Computed values

When the reaction O-Hf(NEtMe)3* + O3 → O-Hf(NEtMe)2(NMeCHMe-OOOH)* (oxidant's insertion; following O-H* + Hf(NEtMe)4 → O-Hf(NEtMe)3* + HNEtMe; the grafted Hf is bonded to one O and one OH of the surface) on α-cristobalite SiO2(101) with 4.9 single silanols per nm² (1.63 nm² cell) is calculated with transition-state theory on rev-vdW-DF2//r2SCAN+rVV10 (remark: not checked against measurements; a higher saddle may lie on the way; a spin crossing wasn't calculated; an electron probably moves on adsorption; its electronic state is in doubt; one determinant describes ozone poorly; the surface has already gained unpaired spins), the lg(k/s⁻¹), adsorbed state → TS, at 100 °C is 10.1, the lg(k/s⁻¹), adsorbed state → TS, at 200 °C is 10.7, the lg(k/s⁻¹), adsorbed state → TS, at 300 °C is 11.2 and the lg(k/s⁻¹), adsorbed state → TS, at 400 °C is 11.5.
We ran PBEsol (partly with r2SCAN force constants) + T-matrix and Boltzmann transport on Ca substituting for In in IGZO in R3m, No. 160 (ordered model, charge -1, no free-carrier scattering, 1e20 defects/cm³, 300 K, relaxation-time approximation) (remark: the same calculation in r2SCAN missed its lab check on dopants that give free carriers; the defect's scattering is probably a little low; the real, disordered material conducts heat much less well) and found that its cut-off frequency below which phonon modes account for 50% of the lattice heat conduction is 1.6 THz and its phonon mean free path (MFP) at which cumulative κ reaches 50% of the total is 210 nm.